{"compound": "β-Si3N4", "space_group": "P63/m", "system": "Hf on Si's site, neutral, averaged over directions", "method": "r2SCAN + T-matrix and Boltzmann transport", "remark": "this method missed its lab check; this method makes the pure crystal's conductivity far too high", "lattice thermal conductivity at 300 K (1e17 defects/cm³) [W/(m K)]": 203, "lattice thermal conductivity at 300 K (1e18 defects/cm³) [W/(m K)]": 189, "lattice thermal conductivity at 300 K (1e19 defects/cm³) [W/(m K)]": 135, "lattice thermal conductivity at 300 K (1e20 defects/cm³) [W/(m K)]": 56.2}
{"compound": "free-standing (001) slab of monoclinic (P21/c) HfO₂ with 12 cation layers", "system": "clean surface", "method": "one-shot HSE06 on r2SCAN+rVV10 orbitals and geometries", "remark": "not checked against measurements", "surface energy (mean of both faces) [J/m²]": 1.6, "energy relative to the bulk monoclinic (P21/c) phase [meV per cation]": 222.4}
{"compound": "InI₃/α-cristobalite SiO₂(101), single-silanol density 4.9 nm⁻²", "system": "coverage 0.61 × 10¹⁴ cm⁻², molecular state", "method": "ωB97M-V//r2SCAN+rVV10", "remark": "the same calculation in r2SCAN+rVV10 missed its lab check; counts from the monomer, though the vapour can be largely dimers", "adsorption energy (negative if bound) [eV]": -1.22}
{"compound": "RuO adsorbed on Zn-precovered Ru(0001) with 13.8 Zn atoms per nm²", "system": "1.02 nm² of surface per periodic cell", "method": "RPBE//rev-vdW-DF2", "remark": "the same calculation in rev-vdW-DF2 missed its lab check on clean surfaces", "formation energy (against Ru(s), H2O(g) and H2(g)) [eV]": 0.34, "change in adsorption energy from the clean surface (positive if weaker) [eV]": -0.87}
{"compound": "low-density amorphous structure of InGaZnO₄ at 5.24 grams per cubic centimetre", "system": "In atom (bonded to 5 O; 3.64 Å from the defect) at an O vacancy holding two H (charge +2; as one H on metal and a hydroxyl; the missing O was bonded to 1 In, 1 Ga and 1 Zn; nearest metals Ga at 1.6 Å, Zn at 2.0 Å, Zn at 3.0 Å, In at 3.0 Å and In at 3.6 Å)", "method": "HSE06 on r2SCAN geometries", "remark": "such values missed their lab check, which had only other elements; a learned potential made the glass", "quadrupole coupling C_Q of ¹¹⁵In [MHz]": 268}
{"compound": "Si(100) 2×1 with both atoms of every dimer bearing one F", "system": "etch step F2(g) → F (on a further Si and a further Si) + F (on its neighbour Si), with the surface's Si-Si parted (the first reaction of F2 near the Ge-Si dimer bond of (*Si)2(*SiF)GeF; Ge in place of the reacting Si atom), simulation cell with a 1.18 nm² cross-section parallel to the surface", "method": "transition-state theory on RPBE//r2SCAN+rVV10", "remark": "r2SCAN+rVV10 missed its lab check on barriers; another bond may react more easily", "log10 of the rate of crossing the barrier in s⁻¹ (from the gas at 1 Torr, per free site, 25 °C)": -3.6, "log10 of the rate of crossing the barrier in s⁻¹ (from the gas at 1 Torr, per free site, 250 °C)": -0.8, "log10 of the rate of crossing the barrier in s⁻¹ (from the gas at 1 Torr, per free site, 600 °C)": 0.8}
{"compound": "freestanding (101)-oriented rutile GeO₂ (P42/mnm) film 6 cation layers thick", "system": "2×1 lateral supercell (A = 46 Å²), top and bottom surfaces each carrying 2 HCl", "method": "r2SCAN+rVV10", "remark": "not checked against measurements; sensitive to the arrangement of H; the k-mesh can miss a band edge", "electron affinity (from the bulk band edge, mean of both faces) [eV]": 5.57}
{"compound": "gas-phase reaction TaH5 + H2S → TaH4(SH) + H2", "method": "transition-state theory on ωB97M-V//PBE0-D3(BJ)", "remark": "not checked against measurements; the reactants first form a complex; the barrier from the reactants' complex may be much higher", "log10 of the rate per molecule in s⁻¹ under 100 Pa of the co-reactant (200 °C)": 3.1, "log10 of the rate per molecule in s⁻¹ under 100 Pa of the co-reactant (300 °C)": 3.1, "log10 of the rate per molecule in s⁻¹ under 100 Pa of the co-reactant (400 °C)": 3.1}
{"compound": "the aqueous cleavage of the B-O bond of B(OH)2-OSi(OH)3 (a cluster model of borosilicate glass) by NH3", "system": "3 further explicit waters, etchant at 1 mol/L, associative path", "method": "r2SCAN-D4/SMD//B3LYP-D4", "remark": "this method missed its lab check; the change with temperature is unreliable", "log10 of the Eyring rate per bond in s⁻¹ (80 °C, 1 mol/L of etchant)": -2.0}
{"compound": "solid Hf(C9H13)(C5H5)Cl2 (C9H13 has SMILES CCCCc1ccc[cH-]1)", "system": "molecular crystal, space group Pna21, 4 formula units per primitive cell, hypothetical packing copied from the Zr analogue", "method": "rev-vdW-DF2", "remark": "this method missed its lab check on differences between like compounds; this functional's sublimation energies depend on the pseudopotentials", "static sublimation energy (no vibrations) [kJ/mol]": 130.5, "sublimation enthalpy at 298 K (estimated as the static energy minus 2RT) [kJ/mol]": 125.5, "energy to separate the crystal into unrelaxed molecules [kJ/mol]": 135.9, "energy change of a free molecule on relaxing from its shape in the crystal [kJ/mol]": -5.4}
{"compound": "amorphous 1:1:2 indium-gallium-zinc oxide", "system": "O atom (bonded to 1 In, 2 Ga and 1 Zn; 3.45 Å from the defect) at interstitial H (charge +1; as a hydroxyl; nearest metals Ga at 2.5 Å, Zn at 2.6 Å, Zn at 2.6 Å, Ga at 2.7 Å and In at 2.7 Å)", "method": "LAK on r2SCAN geometries", "remark": "such values missed their lab check; a learned potential made the glass", "quadrupole coupling C_Q of ¹⁷O [MHz]": 3.16}
{"compound": "AlCl₃ on the mixed aluminum/cobalt-terminated CoAl (110) surface", "method": "detailed balance with unit sticking on optB88-vdW//rev-vdW-DF2", "remark": "the same calculation in rev-vdW-DF2 missed its lab check on binding energies; some starts fell apart, so it may be short-lived", "log10 of the desorption rate constant in s⁻¹ (200 °C)": -4.0, "log10 of the desorption rate constant in s⁻¹ (300 °C)": -0.5, "log10 of the desorption rate constant in s⁻¹ (400 °C)": 1.9}
{"compound": "the aqueous conversion of [TiO(C2H4O2)(H2O)4]²⁺ (distorted octahedral, singlet, ligand bound by 1 carboxyl O, protonated at carboxyl O) to [Ti(C2H4O2)(OH)2(H2O)3]²⁺ (octahedral, singlet, ligand bound by 1 carboxyl O, protonated at carboxyl O)", "system": "balanced by liquid water; ligand, in any protonation state: acetate", "method": "LC-ωPBE-D3(BJ)/SMD//B3LYP-D4 with no outer waters", "remark": "not checked against measurements", "standard Gibbs energy change at 25 °C [kJ/mol]": 16.2}
{"compound": "gas-phase reaction e + AuBr → Br⁺ + Au + 2e", "method": "ωB97M-V//ωB97X-D3(BJ)", "remark": "not checked against measurements; includes a large, rough spin-orbit shift", "thermochemical threshold energy at 0 K [eV]": 14.26}
{"compound": "gaseous RuI(CO)4", "system": "name: tetracarbonyliodoruthenium", "method": "ωB97X-D3(BJ)", "zero-point energy [eV]": 0.925}
{"compound": "tantalum disilicide", "space_group": "P6₂22, No. 180", "system": "Vac_Ta", "method": "PBEsol + dilute-defect thermodynamics", "remark": "not checked against measurements", "effective formation energy at low temperature (stoichiometric crystal) [eV]": 2.05}
{"compound": "amorphous 2:1:1 indium-gallium-zinc oxide", "system": "99 O atoms, quenched, defect-free, sample ID 7", "method": "DFT (r2SCAN)", "remark": "not checked against measurements; a learned potential made the glass", "mean initial-state O 1s binding-energy shift (of the 3 bonded to 2 Ga and 1 Zn, relative to the mean of all) [eV]": 0.08, "mean initial-state O 1s binding-energy shift (of the 3 bonded to 1 Ga and 2 Zn, relative to the mean of all) [eV]": -0.18, "mean initial-state O 1s binding-energy shift (of the 18 bonded to 2 In and 1 Ga, relative to the mean of all) [eV]": -0.07, "mean initial-state O 1s binding-energy shift (of the 8 bonded to 2 In, 1 Ga and 1 Zn, relative to the mean of all) [eV]": 0.25, "mean initial-state O 1s binding-energy shift (of the 6 bonded to 2 In and 1 Zn, relative to the mean of all) [eV]": -0.31, "mean initial-state O 1s binding-energy shift (of the 8 bonded to 3 In, relative to the mean of all) [eV]": -0.25}
{"compound": "cyclo[C(CH₂CH₃)(Si)CHCHCHCH] adsorbate on the Si-terminated (111) surface of CoSi₂", "method": "RPBE//rev-vdW-DF2", "remark": "the same calculation in rev-vdW-DF2 missed its lab check", "formation energy (against CH4(g), SiH4(g) and H2(g)) [eV]": 7.81}
{"compound": "the reaction cyclo[CH2CH2CHCHCH]* → CpH* + H* on Al-terminated γ-TiAl(110)", "method": "RPBE//rev-vdW-DF2", "activation barrier from the adsorbed reactant [eV]": 1.08}
{"compound": "clean Cu(111)", "system": "reaction Ru(tmm)(CO)3 → Ru(tmm)(CO)2* + CO* (Ru(tmm)(CO)3 = tricarbonyl(trimethylenemethane)ruthenium) at a full inhibitor layer of hexanethiol (bound by HexSH → C6H13S* + ½ H2; 6.1 per nm²), less one molecule per cell,, cell footprint 1.48 nm²", "method": "r2SCAN+rVV10", "remark": "an unconfirmed saddle; the inhibitors move aside, over an unknown barrier", "reacting Ru-C distance at the transition state [Å]": 2.66, "reacting C-Cu distance at the transition state [Å]": 1.85}
{"compound": "single W atom on freestanding monolayer 1H-MoSe₂ with one Mo and its six coordinating Se atoms removed", "method": "r2SCAN+rVV10", "remark": "not checked against measurements; the empty opening is metastable; leaving the opening costs more", "barrier to pass through the sheet from where it lands [eV]": 1.04, "barrier to pass through the sheet from its deepest site [eV]": 1.22}
{"compound": "zinc blende GeSi", "system": "Sb_Ge, modeled as ordered, q = +1 defects at 1E20/cm³, 300 K, single-mode relaxation-time approximation, no phonon scattering by electrons or holes", "method": "HSE06 (partly with r2SCAN force constants) + T-matrix and Boltzmann transport", "remark": "the same calculation in r2SCAN missed its lab check on dopants that give free carriers; the real, disordered material conducts heat much less well", "phonon frequency (below which 50% of the heat is carried) [THz]": 1.7, "phonon mean free path (below which 50% of the heat is carried) [nm]": 870}
{"compound": "O-doped Σ11 (113)[11̄0] symmetric tilt grain boundary in fcc Rh", "system": "solute at its minimum-energy site, area per solute 0.84 nm²", "method": "DFT (r2SCAN)", "shortest O-Rh distance from the solute [Å]": 1.97, "Bader charge of the O solute [e]": -0.92, "Voronoi volume of the O solute [Å³]": 10.0}
{"compound": "gas-phase reaction Zr(NiPr2)(OMe)3 → Zr(OMe)3 + NiPr2", "method": "ωB97M(2)//PBE0-D3(BJ)", "remark": "not checked against measurements", "bond dissociation enthalpy at 298 K [kJ/mol]": 356.6}
{"compound": "B3-type AlN with Lu at 8.33% cation-site occupancy", "system": "no applied stress, one SQS realization with cell contents Al₄₄Lu₄N₄₈", "method": "r2SCAN+rVV10", "volume per cation site [Å³]": 21.67}
{"compound": "interstitial Cl in amorphous In-Ga-Zn oxide (In:Ga:Zn = 1:2:1)", "system": "Fermi level at the conduction band minimum, against ½Cl2", "method": "HISS", "remark": "a learned potential made the glass; not checked against measurements", "standard deviation over sites of the formation energy (charge -1) [eV]": 0.63}
{"compound": "gaseous GaCl2(NEtMe)⁻", "system": "doublet, anion of: dichloro(ethylmethylamido)gallium", "method": "ωB97X-D3(BJ)", "Hirshfeld charge on the Ga atom [e]": 0.17, "Hirshfeld charge on each Cl atom [e]": -0.39, "Hirshfeld charge on the ethylmethylamido ligand [e]": -0.39, "Hirshfeld spin population on the Ga atom": 0.66, "Hirshfeld spin population on each Cl atom": 0.10, "Hirshfeld spin population on the ethylmethylamido ligand": 0.15}
{"compound": "IrF₃_ad → IrF₂_ad + F_ad on IrSi (011) (Si-terminated, axes b < a < c)", "method": "r2SCAN+rVV10//rev-vdW-DF2", "remark": "the same calculation in rev-vdW-DF2 missed its lab check; further bonds break past the saddle", "activation barrier from the adsorbed reactant [eV]": 0.20}
{"compound": "a-ZrO₂", "system": "reaction Zr-O + H2 → Zr-H + H-O of one molecule with one Zr-O bond, representative scissile bond of 2.12 Å, attacked Zr center 7-fold coordinated by O, departing O 3-fold by Zr, angled 107° and 108° from that bond", "method": "transition-state theory on r2SCAN+rVV10", "remark": "not checked against measurements; a learned potential made the glass; other bonds change too; the attacked bond doesn't fully break; no tunnelling or back reaction", "log10 of the prefactor in s⁻¹ (including the zero-point term, 25 °C)": 13.4, "log10 of the prefactor in s⁻¹ (including the zero-point term, 400 °C)": 13.0, "log10 of the prefactor in s⁻¹ (including the zero-point term, 900 °C)": 12.8}
{"compound": "atomic H adsorbed on fluorinated wurtzite ZnO(10-10), with 11.9 F per nm²", "system": "coverage of 0.75 nm⁻²", "method": "rev-vdW-DF2//r2SCAN+rVV10", "remark": "not checked against measurements; a self-trapped state could be lower; the gap nearly closes, so it's sensitive to the cell and method; the surface is metastable, as it has a lower form; a bond of the surface opens", "adsorption energy (negative if bound) [eV]": -2.91, "adsorption energy (against half a free H2 molecule) [eV]": -0.48}
{"compound": "gaseous InMe(dmp)", "system": "name: (3-dimethylaminopropyl)(methyl)indium", "method": "ωB97M-V//ωB97X-D3(BJ)", "root-mean-square radius of the extra electron's orbital in the relaxed anion [Å]": 2.3}
{"compound": "osmium monosilicide", "space_group": "Pm3̄m, No. 221", "system": "Vac_Os", "method": "DFT (r2SCAN)", "remark": "not checked against measurements; uses lower magnetic states in which it wasn't relaxed", "migration volume [Å³]": 8.2, "magnitude of the saddle's imaginary frequency [THz]": 3.7}